r2SCAN+rVV10 predicts that C₂H₄AgN₅O₅ (Cc, #9) has a bulk modulus K of 28 GPa.